First-principles data

crystal	system	method	remark	quadrupole coupling C_Q of ¹⁷O [MHz]
a-InGaZnO4 (cooling rate 270 K/ps)	O atom (bonded to 1 In, 1 Ga and 1 Zn; 3.34 Å from the defect) at an O vacancy (charge +2; the missing O was bonded to 1 In, 1 Ga and 2 Zn; nearest metals In at 2.2 Å, Ga at 2.4 Å, Zn at 2.4 Å, Zn at 2.5 Å and In at 3.6 Å)	LAK on r2SCAN geometries	such values missed their lab check; a learned potential made the glass	4.92